First-principles data

compound	functional	remark	result
Zn(0001)/1L-GaSe	r2SCAN+rVV10	-	unrelaxed work of separation W<sub>sep</sub> 0.352 J/m^2; interfacial spacing 3.32 angstrom; contact work function 4.19 eV; vacuum level shift on adding the 2D layer -0.154 eV
cubic PrH<sub>2</sub>(110)/orthorhombic CaBr<sub>2</sub>(010) junction, fit 2	r2SCAN+rVV10	-	shortest nearest-neighbor distance across the interface 2.27 angstrom; interface dipole Δ -1.33 eV
cubic InP(100) covered by monoclinic ZrSe<sub>3</sub>(101)	r2SCAN+rVV10 with HSE06 band edges	-	valence band discontinuity ΔE<sub>v</sub> (positive if higher in ZrSe<sub>3</sub>) 0.535 eV; conduction band discontinuity ΔE<sub>c</sub> (positive if higher in ZrSe<sub>3</sub>) 0.0996 eV
Fm-3m PbTe(110) on Pm-3m CsPbCl3(110)	r2SCAN+rVV10 with HSE06 band edges	-	valence band discontinuity ΔE<sub>v</sub> (positive if higher in PbTe) 0.673 eV; conduction band discontinuity ΔE<sub>c</sub> (positive if higher in PbTe) -0.494 eV
tetragonal In<sub>2</sub>S<sub>3</sub>(001)/cubic AgCl(100) junction	r2SCAN+rVV10	-	separation work 0.795 J/m^2; shortest nearest-neighbor distance across the interface 2.56 angstrom; interface dipole Δ -0.00438 eV
2D heterostructure PtS<sub>2</sub>/SnS	r2SCAN+rVV10 with HSE06 band edges	-	conduction band discontinuity ΔE<sub>c</sub> (positive if higher in PtS<sub>2</sub>) -0.928 eV
W(110)/corundum-structured In<sub>2</sub>O<sub>3</sub>(0001)	r2SCAN+rVV10	-	interfacial separation 1.92 angstrom
orthorhombic ScAlN<sub>2</sub>(010) [wurtzite (10-10)] with an orthorhombic MoP<sub>2</sub>(111) overlayer	r2SCAN+rVV10 with HSE06 band edges	this method failed a lab check: a barrier's change between two metals on one substrate	Schottky barrier height for electrons 1.35 eV; Schottky barrier height for holes 2.85 eV